Computed values

Rb2AgMnS4 (Fddd) was studied in r2SCAN+rVV10, where its average net Bader charge per Rb atom equals 0.84 e, its average net Bader charge per Ag atom equals 0.35 e, its average net Bader charge per Mn atom equals 1.16 e and its average net Bader charge per S atom equals -0.80 e.
Within r2SCAN+U, La2FeGeO6 (P-1) is found to have an average net Bader charge per La atom of 2.15 e, an average net Bader charge per Fe atom of 1.46 e, an average net Bader charge per Ge atom of 2.51 e and an average net Bader charge per O atom of -1.38 e.
Cs2La2PaS6 (C2/m, #12) was studied in r2SCAN+rVV10, where its average net Bader charge per Cs atom equals 0.82 e, its average net Bader charge per La atom equals 1.92 e, its average net Bader charge per Pa atom equals 2.25 e and its average net Bader charge per S atom equals -1.29 e.
Within r2SCAN meta-GGA, Hf2Pd3Cu (P4mm, #99) is found to have an average net Bader charge per Hf atom of 1.74 e, an average net Bader charge per Pd atom of -1.00 e and an average net Bader charge per Cu atom of -0.47 e.
Within r2SCAN meta-GGA, As (Im-3m, #229) is found to have an average net Bader charge per As atom of 0.00 e.
Within r2SCAN meta-GGA, NaAc(CN2)2 (I422, #97) is found to have an average net Bader charge per Na atom of 0.88 e, an average net Bader charge per Ac atom of 2.28 e, an average net Bader charge per C atom of 1.70 e and an average net Bader charge per N atom of -1.64 e.
Within r2SCAN+U, Cu2NpRuO8 (Cmmm, #65) is found to have an average net Bader charge per Cu atom of 1.33 e, an average net Bader charge per Np atom of 2.83 e, an average net Bader charge per Ru atom of 2.20 e and an average net Bader charge per O atom of -0.96 e.
La6IrSb2 (P-62m, #189) was studied in r2SCAN+rVV10, where its average net Bader charge per La atom equals 0.98 e, its average net Bader charge per Ir atom equals -2.31 e and its average net Bader charge per Sb atom equals -1.79 e.